Calculations on intermediate 2 of SiF<sub>3</sub>-NHSiF<sub>3</sub> + H2O (Si–N scission, H<sub>3</sub>PO<sub>4</sub>-assisted, aqueous, silicon nitride cluster model) (3 further explicit waters, etchant at 1 mol/L, associative path; at this point: adduct) with ωB97M-V/SMD//B3LYP-D4 yield a Si(central)–N(leaving) Wiberg index of 0.58, an intrinsic atomic orbital partial charge on the central silicon atom of 1.92 e and a leaving-nitrogen IAO charge of -1.20 e.
Calculations on the first transition state in the aqueous cleavage of the Si-N bond of SiCl(OH)2-NHSiH3 (a cluster model of nitride with leftover Cl) by H2PO4⁻ (3 further explicit waters, etchant at 1 mol/L, associative path; at this point: Si-O forms) with ωB97M-V/SMD//B3LYP-D4 yield a Si(central)–N(leaving) Wiberg index of 0.78, an intrinsic atomic orbital partial charge on the central silicon atom of 1.71 e, a leaving-nitrogen IAO charge of -1.19 e and a Wiberg bond order (WBO) of the forming silicon–oxygen bond of 0.19.
Calculations on the first transition state for cleavage of the Si-N bond in the silicon nitride cluster model Si(NHSiH<sub>3</sub>)(NH<sub>2</sub>)<sub>2</sub>-NHSiH<sub>3</sub> by aqueous H<sub>2</sub>F<sub>3</sub>⁻ (3 further explicit waters, etchant at 1 mol/L, associative path; at this point: Si-F forms) with ωB97M-V/SMD//B3LYP-D4 yield a Si(central)–N(leaving) Wiberg index of 0.81, an intrinsic atomic orbital partial charge on the central silicon atom of 1.76 e, a leaving-nitrogen IAO charge of -1.19 e and a Wiberg bond order (WBO) of the forming silicon–fluorine bond of 0.06.